Within revPBE, calcium chromate(VI) (CaCrO4) (I41/amd, No. 141) (+1.5% biaxial strain parallel to (001), zero out-of-plane strain) is found to have a m_e* of 1.58 m0.